* hafnium nickel germanide (HfNi₃Ge₂) in No. 194, (101̄0)-oriented surface, 7.0 Å slab: HSE06 calculated band gap 0.00 eV
* intermetallic RuAgCu₂ in No. 156, (112̄0)-oriented surface, 8.0 Å slab: HSE06 calculated band gap 0.00 eV
* L21 DyAg₂In: HSE06 calculated band gap 0.00 eV
* ordered Pb₂SnSTe₁.₅Se₀.₅ in No. 8: HSE03 calculated band gap 0.40 eV
* Ti4CuGa5 in P4/m, (110) surface, 17.5 Å film: HSE06 calculated band gap 0.00 eV
* La3N2S in P-3m1: HSE06 calculated band gap 0.00 eV
* Li₂TlICl₂ in No. 121: HSE06 calculated band gap 3.95 eV
* MgBePbGeP₄ in No. 82: GLLB-SC calculated band gap 0.93 eV